* SrAl2TiO6 [R32, rhombohedral], external pressure of 1.5 GPa: PBEsol mh* (harmonic average over directions) 1.331 mₑ